DFT results

compound  space group  functional  high-frequency dielectric constant  min. optical phonon freq. (Γ point) [1/cm]  highest Γ-point phonon frequency including LO–TO splitting [1/cm]
KLi6TaO6  R-3m, #166  HSE06  3.09  100  749